DFT results

copper(I) dicyanamide in Cmcm, -1% (010) biaxial strain
functional: r2SCAN+D3(BJ)
remark: doubtful: it relaxed to a cell whose proportions differ from the given one's by over 8%
energy difference ΔE with respect to the unstrained lattice: 0.388 meV/atom
avg. in-plane stress (+ = tension): -0.478 GPa

In2Ga3NAs4 in R3m, +1% (0001) biaxial strain
functional: GGA-PBEsol
energy difference ΔE with respect to the unstrained lattice: 1.992 meV/atom
avg. in-plane stress (+ = tension): 1.407 GPa

alpha-Ti in P63/mmc, +1% uniaxial strain along [11-20]
functional: MACE-MPA-0 (machine-learned potential)
energy difference ΔE with respect to the unstrained lattice: 0.369 meV/atom
uniaxial stress (tension positive): 0.665 GPa

Ca3SiO in Imma, -2% (001) biaxial strain
functional: r2SCAN+D3(BJ)
energy difference ΔE with respect to the unstrained lattice: 8.195 meV/atom
avg. in-plane stress (+ = tension): -3.304 GPa

Ga3NAs2 in P3m1, +2.4% biaxial strain in the (10-10) plane
functional: MACE-MPA-0 (machine-learned potential)
energy difference ΔE with respect to the unstrained lattice: 7.710 meV/atom
avg. in-plane stress (+ = tension): 2.638 GPa

CdInPS in R3m, +1.2% strain applied along the [0001] axis
functional: r2SCAN meta-GGA
energy difference ΔE with respect to the unstrained lattice: 0.969 meV/atom
uniaxial stress (tension positive): 1.127 GPa

iron copper sulfide (FeCu4S4) in I-42m, +1% strain applied along the [001] axis
functional: MACE-MPA-0 (machine-learned potential)
energy difference ΔE with respect to the unstrained lattice: 0.321 meV/atom
uniaxial stress (tension positive): 0.620 GPa

Al4NP2As in Pmm2, [001] axis strained by +1%, remaining dimensions unchanged
functional: GGA-PBEsol
energy difference ΔE with respect to the unstrained lattice: 0.631 meV/atom
uniaxial stress (tension positive): 1.181 GPa

MgBi2HfO6 in R3, +1.5% shear strain between [11-20] and [0001]
functional: MS0
energy difference ΔE with respect to the unstrained lattice: 0.544 meV/atom
shearing stress (τ): 0.621 GPa

Hf3Nb5Ru4 in I4/mmm, +2% uniaxial strain along [001]
functional: GGA-PBEsol
remark: doubtful
energy difference ΔE with respect to the unstrained lattice: 2.793 meV/atom

ordered Ta0.5Nb0.5As2 in Cm, -3% strain applied along the [001] axis
functional: GGA-PBEsol
energy difference ΔE with respect to the unstrained lattice: 12.79 meV/atom
uniaxial stress (tension positive): -7.286 GPa

davemaoite (calcium metasilicate) in Pm-3m, +2% strain applied along the [001] axis
functional: GGA-PBEsol
energy difference ΔE with respect to the unstrained lattice: 2.878 meV/atom
uniaxial stress (tension positive): 5.212 GPa

ordered In2.5Ga0.5S4 in I-4, [110] axis strained by +2%, remaining dimensions unchanged
functional: PET-OMAD-S (machine-learned potential)
energy difference ΔE with respect to the unstrained lattice: 2.298 meV/atom
uniaxial stress (tension positive): 1.601 GPa

A15 Mo3Ir, -1% strain applied along the [111] axis
functional: PET-OMat-S (machine-learned potential)
energy difference ΔE with respect to the unstrained lattice: 0.854 meV/atom
uniaxial stress (tension positive): -1.823 GPa

ScAl5N6 in P-4m2, +1.6% biaxial strain in the (110) plane
functional: MS1
energy difference ΔE with respect to the unstrained lattice: 4.011 meV/atom
avg. in-plane stress (+ = tension): 3.759 GPa

sodium indium gallium iodide (NaIn2GaI4) in P2/m, +1.5% strain applied along the [001] axis
functional: rev-vdW-DF2
energy difference ΔE with respect to the unstrained lattice: 0.351 meV/atom
uniaxial stress (tension positive): 0.200 GPa

ordered Cd0.25Hg0.25Zn0.5Te in Cm, [100] axis strained by +2%, remaining dimensions unchanged
functional: GGA-PBEsol
energy difference ΔE with respect to the unstrained lattice: 2.960 meV/atom
uniaxial stress (tension positive): 1.515 GPa

aluminum tetraoxycarbide in Cmc21, -1% strain applied along the [010] axis
functional: r2SCAN meta-GGA
energy difference ΔE with respect to the unstrained lattice: 0.513 meV/atom
uniaxial stress (tension positive): -1.321 GPa

rocksalt cesium fluoride, +2.25% biaxial (001) strain at constant perpendicular cell length
functional: vdW-DF2
energy difference ΔE with respect to the unstrained lattice: 6.236 meV/atom
avg. in-plane stress (+ = tension): 1.408 GPa

silver thallium bismuth chloride (Ag2TlBiCl6) in R3, +2% (0001) biaxial strain
functional: r2SCAN+SOC
energy difference ΔE with respect to the unstrained lattice: 1.819 meV/atom
avg. in-plane stress (+ = tension): 0.523 GPa

cesium hexafluoroaurate in R-3, -3% (10-10) biaxial strain
functional: SevenNet-l3i5 (machine-learned potential)
energy difference ΔE with respect to the unstrained lattice: 2.791 meV/atom
avg. in-plane stress (+ = tension): -0.781 GPa

2H-silicon carbide, sheared by +4.5% between the [11-20] and [1-100] axes
functional: EDIP (force field)
energy difference ΔE with respect to the unstrained lattice: 9.976 meV/atom
shearing stress (τ): 6.745 GPa

barium gallium aluminum selenide (BaGaAlSe4) in P4/nbm, +1.5% biaxial (001) strain at constant perpendicular cell length
functional: r2SCAN+D3(BJ)-ATM+SOC
energy difference ΔE with respect to the unstrained lattice: 2.666 meV/atom
avg. in-plane stress (+ = tension): 0.958 GPa

sodium lead iodide (Na2PbI4) in Cmmm, +1.2% (001) biaxial strain
functional: GGA-PBEsol
energy difference ΔE with respect to the unstrained lattice: 0.682 meV/atom
avg. in-plane stress (+ = tension): 0.236 GPa